DFT results

Crystal & Symmetry & System & Method & Result \\
\hline
Mn$_4$Y$_8$Ba$_5$O$_{21}$ & I4/m & - & r²SCAN+U & bulk elastic modulus 124 GPa \\
(0001) Ag$_2$Pt surface & P$\bar{3}$m1 & - & r²SCAN & specific surface energy 1.09 J/m2 \\
RuYSi$_2$ & P2$_1$/m & - & GGA-PBEsol & volume 17.3 Å³ per atom \\
(1 3 0) Ti$_8$GaN$_4$ surface & I4/m & - & r²SCAN & WF 3.60 eV \\
(1 1 2) Cu$_2$Tb$_3$Ge$_4$ surface & C2/m & - & r²SCAN & specific surface energy 1.16 J/m2 \\
Sc$_5$O$_2$ & C2/m & temperature: 1600 & PET-MAD, by classical dynamics at 300 K & linear thermal expansion coefficient at 300 K from molecular dynamics with a universal interatomic potential 15.1 10⁻⁶/K \\
BaNiO₂ & Cmcm & interstitial He atom (Heᵢ) & r²SCAN+U & binding energy of an extra helium atom to the host lattice -0.62 eV; volume occupied by a single inserted He atom 3.8 Å^3; change in total magnetization of the cell upon insertion of one He atom 0.00 Bohr magnetons \\
RuPb$_{31}$Se$_{32}$ & Fmm2 & - & r²SCAN+rVV10 & volume 28.6 Å³ per atom \\
La$_2$H$_4$Se & P$\bar{3}$m1 & - & r²SCAN & net magnetic moment μ 0.00 μ_B/atom \\
InGaAl2O6 & Pna21 & - & DD-r²SCANH with spin-orbit coupling & calculated band gap 6.15 eV \\
(0 1 0) ZrAg$_2$Cs$_2$Te$_4$ surface & C222 & - & the study of adsorption in HSE06 (starting from r²SCAN's structures) & energy of adsorption of CO from the Heyd–Scuseria–Ernzerhof (HSE06) functional 0.00 eV \\
RuCo$_5$Sc$_6$ & Immm & - & r²SCAN & maximum local magnetic moment 1.20 Bohr magnetons; μ$_{0M}$ 0.00 T; abs(P(E$_F$)) 0.00 %; E(lowest non-FM order) − E(FM) -32 meV per magnetic atom \\